With ωB97M-V without VV10//ωB97X-D3(BJ), we obtain for gaseous Zn(NCO)2 (name: bis(isocyanato)zinc) (remark: not checked against measurements) a static electronic polarizability (αxx + αyy + αzz)/3 of 9.44 Å3.